Simulation summary

Calculations on a substitutional Si impurity at the C site (Si_C) in α-Ta2C [P-3m1, No. 164] (1 out of 9) with SG4 yield a near-Fermi-level density of states (DOS, window half-width ≈ 0.4 eV) of 0.345 states/eV per atom.